DFT results

When InAs (F-43m) (under a constant hydrostatic pressure of 4 GPa, in tension along [100], other stresses relaxed, stress and strain counted from the hydrostatic state) is calculated with r2SCAN meta-GGA, the volumetric strain at a tensile strain of 15% is 4.0 %, the volumetric strain at a tensile strain of 17.5% is 4.9 % and the volumetric strain at a tensile strain of 20% is 5.8 %. When ZrN (Fm-3m) (in compression along [111], other stresses relaxed) is calculated with r2SCAN meta-GGA, the volumetric strain (expansion positive) under 0.8% compressive strain is -0.3 %, the volumetric strain (expansion positive) under 2% compressive strain is -0.8 %, the volumetric strain (expansion positive) under 4% compressive strain is -1.6 %, the volumetric strain (expansion positive) under 6% compressive strain is -2.5 %, the volumetric strain (expansion positive) under 8% compressive strain is -3.4 % and the volumetric strain (expansion positive) under 10% compressive strain is -4.2 %. When cubic AlMo3 (Pm-3n, cubic) (structure type Cr3Si, shear plane (011), shear direction [100], other σ_ij = 0) is calculated with r2SCAN meta-GGA, the volumetric strain at a shear strain of 21% is 1.7 %, the volumetric strain at a shear strain of 24.5% is 2.3 %, the volumetric strain at a shear strain of 28% is 3.0 %, the volumetric strain at a shear strain of 31.5% is 3.8 % and the volumetric strain at a shear strain of 35% is 4.6 %. We ran r²SCAN+rVV10 on trigonal hafnium disulfide (P-3m1, trigonal) (1T, (0001)[2-1-10] shear, other stresses relaxed) (remark: the indices depend on the axes' setting, which may be turned 180° about c from the usual one) and found that its volumetric strain at a shear strain of 1.4% is 0.0 %, its volumetric strain at a shear strain of 3.5% is 0.3 %, its volumetric strain at a shear strain of 5.2% is 0.5 %, its volumetric strain at a shear strain of 6.1% is 0.7 %, its volumetric strain at a shear strain of 7% is 0.9 % and its volumetric strain at a shear strain of 8.4% is 1.3 %. We ran r2SCAN meta-GGA on cubic cobalt disilicide (Fm-3m, cubic) (fluorite structure, (110)[1-10] shear, other stress components relaxed) (remark: past the first instability in r2SCAN) and found that its volumetric strain at a shear strain of 42% is 4.9 %, its volumetric strain at a shear strain of 45.5% is 5.9 %, its volumetric strain at a shear strain of 49% is 6.9 %, its volumetric strain at a shear strain of 50.5% is 7.5 %, its volumetric strain at a shear strain of 52.5% is 8.2 % and its volumetric strain at a shear strain of 56% is 9.5 %. We ran r2SCAN meta-GGA on hexagonal germanium nitride (P63/m, hexagonal) (β-Si3N4 prototype, stretched along [2-1-10] with all other strains free to relax) and found that its volumetric strain at a tensile strain of 1% is 0.4 %, its volumetric strain at a tensile strain of 2.5% is 1.0 %, its volumetric strain at a tensile strain of 5% is 2.1 %, its volumetric strain at a tensile strain of 7.5% is 3.0 %, its volumetric strain at a tensile strain of 10% is 4.0 % and its volumetric strain at a tensile strain of 12.5% is 5.1 %. When ordered Hf-for-Ru substitution (1 per 16 Ru sites) in ruthenium (P63/mmc, hexagonal) (charge-neutral Ru15Hf cell with P-6m2 symmetry, under [0001] uniaxial tensile stress, remaining stresses zero) is calculated with r2SCAN meta-GGA (remark: run without spin, though a magnetic state lies lower at the highest stress), the volumetric strain at a tensile strain of 15% is 8.6 %. We ran r2SCAN meta-GGA on hexagonal boron nitride (P63mc, hexagonal) (wurtzite, uniaxial tension along [0001], all other stress components relaxed) and found that its volumetric strain at a tensile strain of 1% is 0.9 %, its volumetric strain at a tensile strain of 2.5% is 2.2 %, its volumetric strain at a tensile strain of 5% is 4.5 %, its volumetric strain at a tensile strain of 7.5% is 6.7 %, its volumetric strain at a tensile strain of 8.8% is 7.8 % and its volumetric strain at a tensile strain of 10% is 8.9 %. When ordered Mg-for-In substitution (1 per 8 In sites) in indium phosphide (F-43m, cubic) (charge-neutral In7MgP8 cell with F-43m symmetry, under [111] uniaxial tensile stress, remaining stresses zero) is calculated with r2SCAN meta-GGA, the volumetric strain at a tensile strain of 1% is 0.4 %, the volumetric strain at a tensile strain of 2.5% is 1.1 %, the volumetric strain at a tensile strain of 5% is 2.2 %, the volumetric strain at a tensile strain of 7.5% is 3.6 %, the volumetric strain at a tensile strain of 10% is 5.1 % and the volumetric strain at a tensile strain of 12.5% is 6.8 %.